revPBE gives rhombohedral ordered Cs0.5K0.5F [R-3m, #166] an enthalpy of formation of -2.86 eV/atom. PET-OMAD-S (machine-learned potential) gives rhombohedral Zn3Mg2Se2Te3 [R3m, #160] an enthalpy of formation of -0.68 eV/atom. PET-OMat-S (machine-learned potential) predicts that Cr3Si-type RhNb3 has an enthalpy of formation of -0.29 eV/atom. r2SCAN gives ZnSnSb2 [I-42d] an enthalpy of formation of -0.11 eV/atom. PBEsol predicts that tetragonal MnLaSi [P4/nmm, #129] has an enthalpy of formation of -0.52 eV/atom. MACE-MPA-0 (machine-learned potential) predicts that tetragonal Sn2ZnMgSb4 [I-4, #82] has an enthalpy of formation of -0.09 eV/atom. PBE gives MoCo2Al [Fm-3m] (remark: doubtful: it includes the strain energy of another functional's geometry) an enthalpy of formation of -0.16 eV/atom. PBE+D3(BJ) predicts that trigonal SnW3SSe7 [P3m1, #156] has an enthalpy of formation of -0.42 eV/atom. PET-OMat-S (machine-learned potential) gives MnCoPI [P3m1] an enthalpy of formation of -0.08 eV/atom. PBEsol gives Ge6SSe3Te2 [C2/m] an enthalpy of formation of -0.18 eV/atom. PBE gives Ba3SrSn4O12 [Pmm2] (remark: doubtful: it includes the strain energy of another functional's geometry) an enthalpy of formation of -2.16 eV/atom. PBEsol+D3(BJ) gives rhombohedral AlInAsSb [R3m, #160] an enthalpy of formation of -0.11 eV/atom.